{"compound": "orthorhombic BaSrZr₂SeS₅", "space_group": "#26", "method": "r2SCANh", "calculated band gap [eV]": 1.9}
{"compound": "orthorhombic OsSiS", "space_group": "#31", "method": "HSE06 hybrid DFT", "calculated band gap [eV]": 1.5}